Calculated properties

- InTe3 (P1): r2SCAN meta-GGA mass per unit volume 5.23 g/cm3, E_hull (compound itself excluded from the hull) 33 meV/atom, cohesive energy of the solid 2.55 eV atom⁻¹
- ReGaGe (I4mm): r2SCAN meta-GGA mass per unit volume 12.61 g/cm3, E_hull (compound itself excluded from the hull) 38 meV/atom, cohesive energy of the solid 4.73 eV atom⁻¹
- LaGaAl (I41md): r2SCAN, from the Fermi surface average plasma frequency 3.70 eV
- PdZrF6 (R-3): r2SCAN+rVV10 modulus of elasticity in shear 18 GPa, modulus of elasticity 44 GPa
- Ba2NiScAsO3 (P4/nmm), neutral O vacancy: r2SCAN meta-GGA net moment change per monovacancy (ΔM_vac) 0.75 Bohr magnetons
- ZnIn2SnO6 (Ibca): r2SCAN meta-GGA electronic dielectric permittivity ε_el (r2SCAN meta-GGA) 4.24
- Hf8Ti15RuO48 (P1): r2SCAN meta-GGA (remark: the magnetic order is undecided) site magnetic moment (max.) 1.07 Bohr magnetons, magnetic polarization J 0.03 T, E(lowest non-FM order) − E(FM) 0.0 meV per magnetic atom
- ScInTe3 (R3m): rev-vdW-DF2 volume 33.4 Å³ per atom
- Mg15HgTa8N24 (P1): r2SCANh heat of formation -1.19 eV atom⁻¹
- Mg2VO3 (P-3m1): HSE06 hybrid DFT computed bandgap 3.15 eV
- CuAu-ordered CuGaTe2: HSE06 hybrid DFT computed direct band gap 0.73 eV, computed energy gap including spin-orbit interaction 0.43 eV [observed: CuGaTe2 (I-42d): band gap 1.24 eV (300 K, p-type); CuGaTe2 (chalcopyrite, I-42d): band gap 1.18 eV]
- In7Ga24VN32 (P-43m): r2SCANh volume 12.2 Å³ per atom